DFT results

## δ-tungsten mononitride, zirconium-for-tungsten substitution, site fraction 1/18
hybrid DFT (HSE06) results
remark: doubtful: this method may have relaxed the cell to another structure than the given one
substitution energy: -4.07 eV

## CoFe3 (No. 12), copper-for-iron substitution (site 2 of 3), site fraction 1/24
hybrid DFT (HSE06) results
remark: doubtful: it includes the strain energy of another functional's geometry
substitution energy: 1.06 eV

## Co2GaZr5 (No. 140), lead-for-gallium substitution, site fraction 1/4
hybrid DFT (HSE06) results
remark: doubtful: it includes the strain energy of another functional's geometry
substitution energy: 0.57 eV

## In7Pd3 (No. 229), nickel-for-palladium substitution, site fraction 1/12
PET-OMat-S (machine-learned potential) results
substitution energy: 0.80 eV